DFT results

formula; symmetry; case; method; result
Mn2O(BO3); P21/c; -; r2SCAN+U, with HSE06's ε∞; "maximum phonon frequency ω_max at Γ (with NAC) 1406 cm⁻¹; Pekar factor 1/ε∞ − 1/ε_0 0.153"
Sc2Rh3Au3; P4mm; -; DFT-r2SCAN; magnetic moment per atom 0.00 μB/atom
La3GaTe6; Cmc21; -; r2SCAN+rVV10; mean atomic volume 35.8 Å^3/atom
Ni3InN; Pm-3m; -; DFT-r2SCAN; "calculated density 8.96 g/cm3; E_compound − E_competing phases -37 meV per atom; cohesive energy 4.37 eV per atom; DOS at the Fermi level 0.30 per eV per atom"
AlSe (aluminium monoselenide); P63/mmc; -; Boltzmann equation in r2SCAN+rVV10; "wave-like tunneling fraction of the lattice thermal conductivity at 300 K from the Boltzmann transport equation with r2SCAN 0.14 %; ratio of largest to smallest principal lattice thermal conductivity at 300 K from the phonon Boltzmann equation at the r²SCAN level 17.63; lowest principal lattice thermal conductivity at 300 K from the phonon Boltzmann equation with r2SCAN force constants 2.00 W m-1 K-1; ⟨Γ/ω⟩ (phonon BTE, r2SCAN, 300 K) 0.63 %; Tr(κL)/3 at 300 K from DFT (r2SCAN) and the Boltzmann transport equation 24.14 W m-1 K-1"
Bi2MgO6 (magnesium bismuthate); P42/mnm; -; DFT-r2SCAN; LTC in the direction of easiest heat flow at 300 K from the phonon Boltzmann equation at the r2SCAN level 13.86 W m-1 K-1
SrSn3S4; Pm; -; BSE on r2SCAN; "linear dichroism in S K-edge XAS 0.34 Mb; BSE depth of the lowest-energy S K-edge XAS peak below the CBM -0.5 eV"
Pb2YSbO6; C2/c; gap: HSE06, wavelength: 365, pitch: 164, height: 252; Meep, on r2SCAN+rVV10 with the gap of HSE06; zone efficiency of a planar lens at 365 nm 77.6 %